Simulation summary

Crystal & Symmetry & Method & Unscreened Drude plasma frequency ħω_p [eV] & Minimum principal-axis bare plasma energy ħω_p,min [eV] & Lowest-energy plasmon [eV] & Opaque-surface solar absorptance α_sol [%] & Daylight transmittance of a 10 nm film [%] & Hyperbolic bandwidth [eV] \\
\hline
Er2Pt & Pnma, No. 62 & r²SCAN & 2.64 & 1.87 & 13.63 & 48 & 27 & 0.00 \\